DFT results

| Crystal | Symmetry | Case | Method | Remark | Result |
|---|---|---|---|---|---|
| Sr₃Zn₁₁ intermetallic | Immm, no. 71 | Ta replacing Sr (Ta_{Sr}) (17-fold site), 11.1% Ta substitution | PBEsol | - | cell parameter a 4.409 Å; cell parameter along the b axis 8.893 Å; lattice parameter c 13.20 Å; mean dopant-site bond length (CN = 17) 3.115 Å; ΔV_atom/V_atom -3.464 % |
| ThSe | Pm-3m | (110) surface, 5.1 Å film | HSE06 | doubtful: it includes the strain energy of another functional's geometry | surface formation energy 0.96 J/m² |
| SnGe₂Si₅ | P4̄2m, no. 111 | - | r²SCAN | - | ΔEf 0.08 eV atom⁻¹ |
| Hf3Cu4Si2 | P-62m | - | r²SCAN | - | volume 14.9 Å³ per atom |
| MoAlSb | - | (100) film, about 9 Å thick, with Tl for the outermost Al | vdW-DF3-opt1 | - | calculated band-gap energy 0.00 eV |
| Mg₇ScRh₂Ag₆ intermetallic | I4mm, no. 107 | - | HSE06 | - | calculated band-gap energy 0.00 eV |
| tin(II) sulfide | P2₁/m, no. 11 | neutral interstitial O atom (Oᵢ), Sn-rich limit, 32-atom supercell | HSE06 | doubtful: it includes the strain energy of another functional's geometry | ΔEf -0.41 eV |
| BaRuSbO₆ | P312, no. 149 | neutral interstitial Ru (Ruᵢ), 27-atom simulation cell | HSE06 | doubtful | calculated largest Eg near the Fermi energy 0.835 eV |
| iron(III) antimonate | Cmmm, no. 65 | - | PBEsol+U | - | calculated band-gap energy 1.19 eV |
| CsNaHgTe2 | C2/m | neutral Na vacancy, 30-atom cell | HSE06 | - | calculated largest Eg near the Fermi energy 2.002 eV; calculated E_LUMO − E_HOMO 0.000 eV; net μ_spin per cell 1 Bohr magnetons; highest spin moment of any atom 0.151 Bohr magnetons |
| SrNbIr | P4/nmm | Zr substituting for Nb, 1 in 8 | OFR2 | - | average DOS within approximately ±0.4 eV of the Fermi level 0.824 states/eV per atom |
| MoRu intermetallic | C2, no. 5 | - | vdW-DF-cx | doubtful: it includes the strain energy of another functional's geometry | ΔEf 0.07 eV atom⁻¹ |
| KDP-type H₆AsNO₄ | - | W replacing As (W_{As}), substitution level 1/4 | revM11 | doubtful | calculated largest Eg near the Fermi energy 6.388 eV |
| D03 Cu₃Al | - | Ti replacing Al (Ti_{Al}), substitution level 1/8 | PBEsol | doubtful | ΔE_sub 0.97 eV |
| (010)-oriented Cs₂CdAsH surface | P2₁/m, no. 11 | 4.5 Å thick | HSE06 | - | calculated band-gap energy 1.79 eV |
| HgAl2Te2Se2 | P1 | - | PBEsol | - | incompressibility 33 GPa |
| Co₃Al₄ intermetallic | R3m, no. 160 | (112̄0) face, 6.8 Å thick | HISS | doubtful | work function φ 4.19 eV |
| hafnium tantalum silicide HfTaSi | I4/mmm, no. 139 | (001) face, 21.7 Å thick | WC | - | calculated band-gap energy 0.00 eV |
| lanthanum manganese rhodium germanide LaMnRhGe₂ | I4̄m2, no. 119 | neutral vacant Rh site (Va_{Rh}), 30-atom supercell, elemental reference states | PBEsol | - | ΔEf 2.13 eV |
| (001)-oriented Rb₂TcBr₂I₄ surface | C2/m, no. 12 | 18.9 Å thick | LDA | doubtful: it includes the strain energy of another functional's geometry | surface formation energy 0.11 J/m² |
| ZrNbGa intermetallic | I4/mmm, no. 139 | (100) face, 5.7 Å thick | HSE06 | - | work function φ 3.59 eV |
| Ga2SbS4 | I4/m | Ge substituting for Sb, 1 in 4 | LDA | doubtful: the average over energy may be far from the value at the Fermi level itself, and can even change the other way | average DOS within approximately ±0.4 eV of the Fermi level 0.327 states/eV per atom |
| Ca₈BiSbTe₄Br₂ | C222, no. 21 | - | TM | - | optical absorption threshold at 10 per micron 2.071 eV; power reflection coefficient at 589 nm 29.52 %; n(589 nm) 3.293; extinction coefficient k at 589 nm 0.510; n(193 nm) 1.420; extinction coefficient k at 193 nm 1.825 |
| CaHgSn intermetallic | P6₃mc, no. 186 | (101̄0) face, 8.3 Å thick | r²SCAN | - | mean nearest-neighbour distance 2.968 Å; film thickness measured between the outermost atomic centers 7.203 Å; shortest nearest-neighbor distance 2.815 Å |